Compound, Space group, Case, Method, Remark, Result, measured
C2TaZr, P4/mmm, "neutral Zr monovacancy, 32-atom host supercell", GGA-PBE, -, average outward displacement of the defect's nearest neighbors 0.028 Å; maximum atomic displacement in the host lattice 0.049 Å, -
kesterite-type CZTS, -, "Sn-site Cr, sublattice concentration 1/4", WC, -, calculated widest DOS gap near the Fermi level E_F 0.328 eV; calculated occupied-unoccupied gap 0.328 eV, -
Al3As3Ga2P2 (11-20), R3m, 4.0-Å-thick slab, GGA-PBEsol, -, surface energy 0.66 J/m², -
ZnGa2O4, I41/amd, "Au substituting for Zn, 1 in 4", GGA-PBEsol, -, total spin moment m_s of the cell 0.999 μB; maximum local spin moment 0.468 μB, -
rock-salt zirconium nitride (001), Fm-3m, 4.6-Å-thick slab, r²SCAN, -, density of electronic states g(E) within roughly 0.2 eV on either side of the Fermi level 0.458 states/eV per atom, -
Al4As2PSb, P-42m, -, GW (G₀W₀@PBE), -, calculated E_g 1.17 eV, -
CrB-type NbB, Cmcm, "(001) surface, 9.5 Å film", r²SCAN, -, work function φ 3.38 eV, NbB (Cmcm): work function = 3.61 eV (298 K)
HZO, P2_1/m, "neutral Zr monovacancy, 24-atom host supercell", RPBE, -, calculated widest DOS gap near the Fermi level E_F 2.983 eV; calculated occupied-unoccupied gap 0.000 eV, -
LiOH, P4/nmm, "sheet, 1 layer", r²SCAN+D3(BJ), -, E_vac − E_CBM 0.72 eV, -
SSeTi, P3m1, "freestanding sheet, 1L", GGA-PBEsol, doubtful, work function φ 5.50 eV, -
Sr4Ca4SnGe3, Pm, -, PET-OMat-S (machine-learned potential), -, transverse elastic wave velocity in the polycrystal 2.310 km/s; Debye temperature (elastic) 239.8 K, -
α′-Ag3In (111), Pm-3m, 7.2-Å-thick slab, PET-OMat-S (machine-learned potential), -, surface energy 0.58 J/m², -
orthorhombic BaCl2, Pnma, "(001) surface, 9.4 Å film", HSE06@PBE, -, calculated E_g 6.55 eV, -
Ga4AlSb5, Imm2, "(100) surface, 4.4 Å film", DFT-LDA, doubtful: it includes the strain energy of another functional's geometry, surface energy 0.56 J/m², -
AlGa2Li3S6, C2, -, r²SCAN+D3(BJ)-ATM, doubtful: it includes the strain energy of another functional's geometry, ΔE_f -1.12 eV/atom, -
C7Ta5Zr2, C2/m, "C-site B (site 3 of 4), sublattice concentration 1/21", r²SCAN+D3(BJ), -, density of electronic states g(E) within roughly 0.4 eV on either side of the Fermi level 0.270 states/eV per atom, -